Computed values

With rev-vdW-DF2, we obtain for adsorbed SiH3N(C(CH3)(NCH3))(CH3) on δ-Ni2Si(100) (Ni termination, lattice parameters b < a < c) (remark: some starts fell apart, so it may be short-lived) a ΔZPE_ads of 0 eV, a net QTAIM charge on the adsorbate of 0.00 e, a Δφ on adsorption at 1.05 nm² per adsorbate of -1.26 eV and a highest unscaled harmonic adsorbate frequency ω_max of 3063 1/cm.

Calculations on nitrogen at the oxygen position in α-quartz GeO2 (P3121) (charge +1, spin 1, about C1 symmetry, nucleus: Ge with 3 O at 1.71 to 1.72 Å and 1 N at 1.95 Å, 1.95 Å from the atom with the most spin) with DD-PBE0 on HSE06 geometries (remark: a lower, rearranged state exists; the isotropic part lacks core polarization) yield an isotropic component of the germanium-73 hyperfine tensor of 8.12 MHz and a uniaxial part (A∥ − A_iso)/2 of the Ge-73 hyperfine tensor of 0.27 MHz.

Calculations on a neutral Be atom on Ga's site in H-terminated GaN(0001) (H on three top atoms in four, 1.05 nm² cell) with r²SCAN+rVV10 (remark: this method missed its lab check; the polar slab has an unscreened field) yield a segregation energy from the fifth atomic layer to the top atomic layer (a covered site) (negative if favourable) of 0.00 eV, a segregation energy from the fifth atomic layer to the top atomic layer (a threefold site) (negative if favourable) of -0.56 eV and a segregation energy E_seg in the third atomic layer relative to the fifth (negative if favourable) of -0.04 eV.

Calculations on gaseous LaCl2(SH) with PBE0-D3(BJ) yield a d_La-Cl (central atom-ligand bond) of 2.578 Å, a d_La-S (central atom-ligand bond) of 2.675 Å, an IAO charge on the central La of 1.16 e and a q_Bader(La), central atom of 2.05 e.

Calculations on gaseous SeMe(iPr) (name: isopropyl(methyl)selenium) with ωB97M-V//ωB97X-D3(BJ) (remark: not checked against measurements; the ion is at best metastable) yield an adiabatic EA (anion relaxes to weakly associated fragments) of -0.57 eV.

With PBEsol on rescaled r²SCAN geometries, we obtain for H at a vacancy trap on the P sublattice of MoP (P-6m2) (H next to 3 Mo and 1 P) (remark: not checked against measurements) an Eb of interstitial H to the vacancy (no ZPE, Eb > 0 for attraction) of 0.85 eV and a H–vacancy binding energy (relative to interstitial H, positive for attraction, with r2SCAN ZPE correction) of 0.93 eV.

With transition-state theory on optB88-vdW//r²SCAN+rVV10, we obtain for tricarbonyl(cycloheptatriene)molybdenum adsorbed on a full inhibitor layer of (dimethylamino)trimethylsilane (bound by SiMe3(NMe2) + H* → SiC3H9* + C2H7N; 2.7 per nm²) on a-Al2O3 with an OH site density of 7.2 sites/nm² (1.11 nm² cell) (remark: not checked against measurements; one patch of a glass that a learned potential made; the slab has a lower form; with estimated vibrations) an Arrhenius activation energy Ea,des for desorption of the intact molecule, T = 250 °C of 0.90 eV, a log10 of the molecular desorption rate constant in s⁻¹ at 150 °C of 7.2, a log10 of the molecular desorption rate constant in s⁻¹ at 250 °C of 9.2 and a log10 of the molecular desorption rate constant in s⁻¹ at 350 °C of 10.6.

Calculations on oxygen vacancy (V_O) close to the interface between amorphous Al2O3 and amorphous InGaZnO4 (1.6 Å into the amorphous InGaZnO4 from interface 2, total charge 0, reaction: the O vacancy + H2 → 2 H on its cations) with r²SCAN+rVV10 (remark: one path at one site in one model; not checked against measurements) yield an initial-state energy, EIS, with the lone neutral site and H2 in the gas phase as the energy zero of 0.52 eV, a transition-state energy, ETS, with the bare neutral site and H2 in the gas phase as the energy zero of 1.70 eV and an EFS − E(site⁰) − E(H2, gas) of 0.77 eV.

With r2SCAN, we obtain for an O atom (bonded to 2 In, 1 Ga and 1 Zn; 3.39 Å from the defect) at interstitial H (charge -1; as a hydroxyl; nearest metals Zn at 2.4 Å, Ga at 2.4 Å, Ga at 2.5 Å, In at 2.7 Å and Zn at 2.7 Å) in a-InGaZnO4 model prepared by cooling at 270 K/ps (remark: such values missed their lab check; a learned potential made the glass; the structure isn't a minimum in HSE06; it may ionize in a larger cell; metals trap two of the electrons, and in HSE06 such forms are almost never as stable as charge +1) a C_Q(¹⁷O) of -2.57 MHz and an electric field gradient asymmetry parameter of 0.66.

Calculations on layered hexagonal (held flat) ZnO with Mg on 50% of the cation sites, with the dopants filling whole columns along c (stress-free, Zn24Mg24O48 cell) with LDA (remark: not checked against measurements) yield an energy above the wurtzite phase of 9.4 meV per formula unit.

Calculations on LaAlGe (I41md) (r2SCAN structure) with r2SCAN yield a specific Sharvin conductance, (001) plane of 0.0520 ×10¹⁵ S/m², a specific Sharvin conductance, (100) plane of 0.0664 ×10¹⁵ S/m², a specific Sharvin conductance, (110) plane of 0.0709 ×10¹⁵ S/m², a specific Sharvin conductance, (101) plane of 0.0662 ×10¹⁵ S/m² and a specific Sharvin conductance, (111) plane of 0.0707 ×10¹⁵ S/m².

Calculations on CH2CHCH2 adsorbed on the Mo (110) facet with rev-vdW-DF2 yield a shortest C-Mo distance (adsorbate C, surface Mo) of 2.17 Å, a shortest H-Mo distance (adsorbate H, surface Mo) of 2.08 Å, a longest carbon-hydrogen bond length in the adsorbate of 1.15 Å and a longest intra-adsorbate C-C bond length of 1.47 Å.

With unimolecular rate theory on CCSD(T)//PBE0-D3(BJ), we obtain for gaseous SiH3OC(CF3)(CHC(CF3)(O)) (10 Pa in 100 Pa of N2) (remark: the same calculation in ωB97M-V missed its lab check on main-group rates; faster routes may be missing) a common logarithm of the upper bound to the total one-step unimolecular thermal decomposition rate in s⁻¹ at 100 °C of -8.1, a common logarithm of the upper bound to the total one-step unimolecular thermal decomposition rate in s⁻¹ at 200 °C of -3.1, a common logarithm of the upper bound to the total one-step unimolecular thermal decomposition rate in s⁻¹ at 300 °C of 0.2, a common logarithm of the upper bound to the total one-step unimolecular thermal decomposition rate in s⁻¹ at 400 °C of 2.5 and a temperature where the upper bound to the summed rate of one-step unimolecular decomposition pathways equals 0.01 s⁻¹ of 230 °C.

Calculations on the addition reaction MoO2F2 + H2 → MoH(O)(OH)F2 in the gas phase with r²SCAN-D4//ωB97X-D3(BJ) (remark: not checked against measurements) yield a ΔrH(298 K) of 54.9 kJ/mol.

Calculations on the chlorine atom adsorbed on the (100) surface of iridium (1.7 Cl atoms/nm², most stable site) with rev-vdW-DF2 (remark: the real surface reconstructs, unlike this one) yield a z(Cl) − z(top atoms of clean surface) of 1.97 Å, a minimum Cl–Ir interatomic distance of 2.39 Å and an atoms-in-molecules (AIM) charge of chlorine of -0.32 e.

With rev-vdW-DF2, we obtain for a bilayer of H-WSTe (Te-W-S from the bottom) on MoSe2 sliding from AbA BcB to AbA CaC stacking (sites lettered from the bottom, anions in capitals, strained to a common lattice) (remark: not checked against measurements) a unit-cell parameter of 3.320 Å, a change in the vacuum-to-vacuum electric potential difference, top minus bottom of 78.9 mV and a reversible 2D polarisation P⊥ (half the absolute change in perpendicular dipole moment per unit area) of 0.349 pC/m.

With r²SCAN+rVV10, we obtain for the reaction H* + H* → H2(g) (recombinative desorption) at neighbouring atoms of two dimers in one row (Si-H and Si-H) on otherwise clean Si(001)-2×1, with one Ga atom in the nearest like top site that isn't bonded to the site (2.36 nm² cell) (remark: not checked against measurements; a bare dimer is flat rather than buckled in some state) a ΔE to the non-interacting products (reaction energy) of 1.96 eV and a reaction energy to the adsorbed products, before desorption of 2.14 eV.

Calculations on the (118)[1-10] symmetric tilt grain boundary in C11b MoSi2 with RPBE (remark: not checked against measurements) yield a work of separation, W_sep of 2.61 J/m2.

Calculations on a short-circuited Ru(0001)/Hf0.5Zr0.5O2(111)/Ru(0001) capacitor with a polar Pca2_1 film (6 cation planes thick, ordered alloy, hcp Ru strained to fit the film, abrupt single-domain model, polarization counted from cubic fluorite, with Ta in place of all the outermost cations and 1/2 O added for each outermost cation at its top interface) with PBEsol on r²SCAN+rVV10 geometries (remark: not checked against measurements; such voltages were far off in lab checks, mostly with the wrong sign) yield a built-in voltage Vbi (top minus bottom electron barrier, D = 0) of -0.50 V.

Calculations on a free-standing (111) film of 5 cation layers cut from polar orthorhombic (Pca21) HfO2 (polar axis c, with 1 × (O replaced by 2 F) on each face per 45 Å² cell) with r²SCAN+rVV10 (remark: not checked against measurements) yield an expansion (+) or contraction (−) of the 1–2 cation layer spacing relative to bulk (numbering starts at the face the polarization points toward) of 1.0 %, an expansion (+) or contraction (−) of the 2–3 cation layer spacing relative to bulk (numbering starts at the face the polarization points toward) of 0.9 %, an expansion (+) or contraction (−) of the 3–4 cation layer spacing relative to bulk (numbering starts at the face the polarization points toward) of 1.1 % and an expansion (+) or contraction (−) of the 4–5 cation layer spacing relative to bulk (numbering starts at the face the polarization points toward) of 1.6 %.

With r²SCAN + a Boltzmann size-effect model, we obtain for D022-TiGa3 ((110) top surface, current in that plane and perpendicular to [1-11], single crystal with fully diffuse surfaces) (remark: not checked against measurements; its bulk resistivity comes from a calculation that missed its lab check) a resistivity of a 5 nm wide square wire at 295 K of 37.1 uOhm cm, a resistivity of a 10 nm wide square wire at 295 K of 24.3 uOhm cm and a resistivity of a 20 nm wide square wire at 295 K of 17.8 uOhm cm.

Calculations on a regular O atom near the interface of amorphous HfO2 on amorphous InGaZn4O7 (2.9 Å into the amorphous InGaZn4O7 from interface 2, total charge +1, reaction: O-H → H on another O, sought towards the channel's middle) with HSE06 (remark: one path at one site in one model; not checked against measurements) yield a reverse activation energy of 0.16 eV.

Calculations on the aqueous conversion of [NbOF(OH)3(H2O)]⁻ (distorted octahedral, singlet) to [NbOF(OH)3]⁻ (trigonal bipyramidal, singlet) (balanced by liquid water) with ωB97M-V/SMD//B3LYP-D4 with no outer waters (remark: not checked against measurements) yield a ΔG⦵ at 25 °C of 1.0 kJ/mol.

Calculations on Hf0.5Zr0.5O2 with the monoclinic P21/c crystal structure (clamped to the polar phase's (001) plane at 0% biaxial strain, in its own lowest orientation, one quasi-random Hf16Zr16O64 cell) with r²SCAN+rVV10 yield a volumetric mass density of 8.055 g/cm3 and an effective frequency of the polar phonons of 349 1/cm.

With r²SCAN molecular dynamics, we obtain for the recoil ejection of TiO from the surface of initially bare TiN(100), then modified (added O: 1.4 per nm²) (kick along the outward normal to the group TiO as a whole, which has 5 Ti-N bonds to the surface and whose Ti lies 1.66 Å below the highest atom, 0.71 nm² cell at 0 K, one trajectory after a recoil of 7.891 eV) a potential energy gained by the system at time 10.48 fs of 0.87 eV, a potential energy gained by the system at time 22.87 fs of 2.82 eV, a potential energy gained by the system at time 38.42 fs of 4.63 eV, a potential energy gained by the system at time 58.07 fs of 5.99 eV, a potential energy gained by the system at time 86.14 fs of 6.81 eV and a potential energy gained by the system at time 119.82 fs of 6.85 eV.

Calculations on cyclo[C(CH2CH3)CH2CH2CHCHCH]* → cyclo[C(CH2CH3)CH2CHCHCHCH]* + H* on Ru(10-15) with optB88-vdW//rev-vdW-DF2 (remark: not checked against measurements) yield a reaction energy for separately adsorbed reactants and products of -0.36 eV.

With PBEsol ΔSCF on HSE06 geometries, we obtain for an O atom (bonded to 2 Si at 1.61 to 1.62 Å with an angle of 153°; 2.5 Å from the defect's centre; 4.9 Å into the amorphous SiO2 from the interface) at an O vacancy (charge 0; 5.5 Å into the amorphous SiO2 from the interface) in a stack of SiO2-capped Si0.75Ge0.25(110) pseudomorphically strained to silicon (remark: atoms' shifts narrowly missed their lab check; one small model of the interface) an O 1s core-level shift with respect to the mean binding energy in the interior of a-SiO2 without the defect of -0.10 eV, an initial-state contribution to the O 1s core-level shift relative to the mean line position inside defect-free amorphous SiO2 of 0.08 eV and an O 1s final-state shift, referenced to the mean peak position in the interior of the pristine amorphous SiO2 of -0.18 eV.

With ωB97M-V//ωB97X-D3(BJ), we obtain for the gas-phase dissociative electron attachment e⁻ + SnMeI3 → SnI3⁻ + CH3 (remark: not checked against measurements) a thermochemical threshold at 0 K of -1.26 eV.

Calculations on the HOB(OH)B(O)OH + H⁻ channel of DEA to gaseous B2(OH)4 (parent molecule: tetrahydroxydiboron) with PBE0-D3(BJ)//ωB97X-D3(BJ) (remark: not checked against measurements) yield a thermochemical threshold at 0 K of 3.75 eV.

Calculations on the reaction N-[C2H6ClSi]* + MoO2Cl2 → N-MoOCl2(O[C2H6ClSi])* at a full inhibitor layer of dichlorodimethylsilane (bound by SiMe2Cl2 + H* → SiC2H6Cl* + HCl; 2.6 per nm²), less one molecule per cell, on amorphous Si3N4, surface groups: 4.3 NH2/nm² + 4.3 NH/nm² (1.16 nm² cell) with r²SCAN+rVV10 (remark: one patch of a glass that a learned potential made; the slab has a lower form) yield a transition-state Bader charge of the reacting N atom of -2.06 e, a transition-state Bader charge of the reacting Si atom of 2.94 e, a transition-state Bader charge of the reacting Mo atom of 2.55 e and a transition-state Bader charge of the reacting O atom of -1.25 e.

With ωB97M(2)//PBE0-D3(BJ), we obtain for the gas-phase reaction Lu(OiPr)3 → LuH(OiPr)2 + Me2CO (remark: not checked against measurements; the saddle lies below the separated products) a one-step activation enthalpy at 298 K of 103.7 kJ/mol.

With r²SCAN+rVV10//rev-vdW-DF2, we obtain for the (10-11) facet of Pd2Si (P-62m) (outer planes as cut: Pd/Pd/Pd/Si at depths of 0.0/0.3/0.8/1.0 Å) (remark: not checked against measurements) a work function of 4.58 eV. Measurements on Pd2Si (P-62m) find a work function of 5.1 eV.